Computed values

compound	symmetry	case	theory	work function [eV]
La2NBr2	R-3m	(10-14) surface	r²SCAN+rVV10	2.27